First-principles data

Calculations on CsMg4PAs2 (space group P4/mmm, #123) (-2% (100) biaxial strain) with r²SCAN yield a frequency of the lowest Γ-point optical mode (negative values denote imaginary frequencies) of 48.57 cm^-1, a mean electronic dielectric constant ε_∞ of 6.342 and a zero-frequency electronic refractive index (directional average) of 2.518. With r²SCAN, we obtain for Mg3ZnS2Te2 (space group C2, #5) a hole effective mass (harmonic mean over directions) of 0.678 mₑ, a largest normal-mode wavenumber at the simulation cell's Brillouin-zone center of 333.5 cm^-1 and a formation energy referenced to the I-42d phases of Mg2STe and Zn2STe of 9.094 meV/atom. Calculations on Ti2MoPd (space group Fm-3m) with LDA yield a DOS within ~0.2 eV of E_F of 0.468 states/eV per atom and a Fermi velocity averaged over the Fermi surface of 3.791 10⁵ m/s. With HSE06, we obtain for Y2Ge2O7 (space group C2/m, #12) (+1% (001) biaxial strain) a longest Ge bond length in the first coordination shell of 1.751 Å and a relative change in the (001) interplanar spacing of -1.129 %.